compound	symmetry	case	method	remark	result	measured
InN (indium nitride)	F-43m	Pt<sub>In</sub>, site fraction 1/27	HSE06	doubtful	theoretical largest spacing between adjacent energy levels near the Fermi level 0.548 eV; theoretical ε(lowest unoccupied) − ε(highest occupied) 0.548 eV; net spin magnetic moment per cell 1 μB; maximum atom-resolved spin moment 0.437 μB	undoped InN (zincblende, F-43m): band gap = 0.61 eV (direct)
magnesium aluminate spinel	-	-	TASK	-	theoretical largest spacing between adjacent energy levels near the Fermi level 7.906 eV; theoretical ε(lowest unoccupied) − ε(highest occupied) 7.906 eV	-
K2NaBP2	C2/m	neutral Na vacancy, 36-atom cell	B3LYP	doubtful: the k-mesh, or the interpolation on it, may be too coarse	theoretical largest spacing between adjacent energy levels near the Fermi level 2.207 eV; net spin magnetic moment per cell 1 μB; maximum atom-resolved spin moment 0.096 μB	-
CsNiBr<sub>3</sub> (cesium nickel bromide)	P6<sub>3</sub>/mmc	-	DD-r²SCANH	-	theoretical largest spacing between adjacent energy levels near the Fermi level 4.738 eV; theoretical ε(lowest unoccupied) − ε(highest occupied) 4.738 eV; maximum atom-resolved spin moment 1.674 μB	-
Cu2ZnSnS4	I-42m	W substituting for Sn, 1 in 5	ωB97X	-	theoretical largest spacing between adjacent energy levels near the Fermi level 5.697 eV; theoretical ε(lowest unoccupied) − ε(highest occupied) 5.697 eV; net spin magnetic moment per cell 2 μB; maximum atom-resolved spin moment 1.453 μB	-
SrTa2V2O11	Cm	-	N12	-	theoretical largest spacing between adjacent energy levels near the Fermi level 2.670 eV; theoretical ε(lowest unoccupied) − ε(highest occupied) 2.670 eV	-
Au<sub>2</sub>MgF<sub>8</sub>	P2<sub>1</sub>/c	Cl<sub>F</sub> (site 1 of 4), site fraction 1/32	DD-r²SCANH	-	theoretical largest spacing between adjacent energy levels near the Fermi level 5.829 eV; theoretical ε(lowest unoccupied) − ε(highest occupied) 5.829 eV	-
alpha-cristobalite SiO2	P41212	-	DD-PBE0	-	theoretical largest spacing between adjacent energy levels near the Fermi level 10.43 eV; theoretical ε(lowest unoccupied) − ε(highest occupied) 10.43 eV	SiO2 (amorphous, fused silica): band gap = 8.9 eV
Zn<sub>2</sub>Cd<sub>5</sub>Te<sub>7</sub>	R3m	V<sub>Cd</sub><sup>0</sup> (site 1 of 5), 42-site supercell	HSE06	-	theoretical largest spacing between adjacent energy levels near the Fermi level 1.138 eV; theoretical ε(lowest unoccupied) − ε(highest occupied) 0.000 eV	-
TiZnSiO<sub>5</sub>	Cc	-	DD-r²SCANH	-	theoretical largest spacing between adjacent energy levels near the Fermi level 6.067 eV; theoretical ε(lowest unoccupied) − ε(highest occupied) 6.067 eV	-
TiGeO<sub>4</sub>	Pmmm	Cl<sub>O</sub> (next to 1 Ge and 2 Ti), site fraction 1/24	HSE06	-	theoretical largest spacing between adjacent energy levels near the Fermi level 1.689 eV; theoretical ε(lowest unoccupied) − ε(highest occupied) 1.528 eV; net spin magnetic moment per cell 1 μB; maximum atom-resolved spin moment 0.512 μB	-
TiCaF<sub>5</sub>	C2/c	O<sub>F</sub> (site 1 of 3), site fraction 1/20	r²SCAN+rVV10	-	theoretical largest spacing between adjacent energy levels near the Fermi level 4.165 eV; theoretical ε(lowest unoccupied) − ε(highest occupied) 0.660 eV	-
Ga<sub>6</sub>P<sub>3</sub>As<sub>2</sub>Sb	Pm	V<sub>Ga</sub><sup>0</sup> (site 1 of 6), 24-site supercell	PBEsol+D3	doubtful: the moment doesn't fit the electron count, so bands are partly filled on this k-mesh	theoretical largest spacing between adjacent energy levels near the Fermi level 0.518 eV; theoretical ε(lowest unoccupied) − ε(highest occupied) 0.000 eV	-
rocksaline MoMgN<sub>2</sub>	-	-	DD-PBE0	-	theoretical largest spacing between adjacent energy levels near the Fermi level 1.153 eV; theoretical ε(lowest unoccupied) − ε(highest occupied) 1.153 eV	-
CuAgAsO<sub>4</sub>	I-4	Pb<sub>Ag</sub>, site fraction 1/4	HSE06	doubtful: it relaxed to a cell whose proportions differ from the given one's by over 8%	theoretical largest spacing between adjacent energy levels near the Fermi level 1.973 eV; theoretical ε(lowest unoccupied) − ε(highest occupied) 0.045 eV; net spin magnetic moment per cell 3 μB; maximum atom-resolved spin moment 0.784 μB	-
NaFeO<sub>2</sub> (sodium ferrite)	Pc	Sn<sub>Fe</sub>, site fraction 1/8	HSE06	-	theoretical largest spacing between adjacent energy levels near the Fermi level 2.766 eV; theoretical ε(lowest unoccupied) − ε(highest occupied) 0.806 eV; net spin magnetic moment per cell 4 μB; maximum atom-resolved spin moment 3.895 μB	-
AgScRb<sub>2</sub>F<sub>6</sub>	Fm-3m	-	HSE06	-	theoretical largest spacing between adjacent energy levels near the Fermi level 5.160 eV; theoretical ε(lowest unoccupied) − ε(highest occupied) 5.160 eV	-
LiZn2GaS4	I-42m	Al substituting for Zn, 1 in 8	r2SCAN	-	theoretical largest spacing between adjacent energy levels near the Fermi level 3.035 eV; theoretical ε(lowest unoccupied) − ε(highest occupied) 0.000 eV	-
ordered Hf<sub>0.75</sub>Zr<sub>0.25</sub>O<sub>2</sub>	Amm2	V<sub>O</sub><sup>0</sup> (site 1 of 6), 24-site supercell	r2SCAN	-	theoretical largest spacing between adjacent energy levels near the Fermi level 2.870 eV; theoretical ε(lowest unoccupied) − ε(highest occupied) 1.565 eV	-
AgScNa<sub>2</sub>F<sub>6</sub>	R3	Ag<sub>Na</sub><sup>0</sup> (site 1 of 2), 30-site supercell	r2SCAN	-	theoretical largest spacing between adjacent energy levels near the Fermi level 3.064 eV; theoretical ε(lowest unoccupied) − ε(highest occupied) 3.064 eV	-
zinc-blende BP	F-43m	In substituting for B, 1 in 27	DSH	-	theoretical largest spacing between adjacent energy levels near the Fermi level 1.735 eV; theoretical ε(lowest unoccupied) − ε(highest occupied) 1.735 eV	undoped BP (zinc blende, F-43m): band gap = 2.0 eV
MnK<sub>2</sub>Cl<sub>4</sub>Br<sub>2</sub>	I4/mmm	Re<sub>Mn</sub>, site fraction 1/4	evGW0@r²SCAN	doubtful	theoretical largest spacing between adjacent energy levels near the Fermi level 2.648 eV	-
Al4PAsSb2	Amm2	neutral Al-on-Sb antisite, 48-atom cell	HSE06	doubtful: the result may owe much to the strain of another method's geometry	theoretical largest spacing between adjacent energy levels near the Fermi level 0.234 eV; theoretical ε(lowest unoccupied) − ε(highest occupied) 0.198 eV; net spin magnetic moment per cell 0.000 μB; maximum atom-resolved spin moment 0.001 μB	-
ZnCd<sub>2</sub>S<sub>3</sub>	Cm	P<sub>S</sub> (site 5 of 6), site fraction 1/18	PBEsol	-	theoretical largest spacing between adjacent energy levels near the Fermi level 1.187 eV; theoretical ε(lowest unoccupied) − ε(highest occupied) 0.000 eV	-